Calculated properties

HgMnTe3O12 in P21/c by r2SCAN+U → shear modulus 29 GPa, Young's modulus 75 GPa
AlGe2AsO8 in C2/c by r2SCAN+rVV10 → shear modulus 154 GPa, Young's modulus 386 GPa
Ca2BCN in Cmcm by DFT (r2SCAN) → shear modulus 35 GPa, Young's modulus 94 GPa
Sc7Ta2N7 in P4/nmm by DFT (r2SCAN) → shear modulus 134 GPa, Young's modulus 330 GPa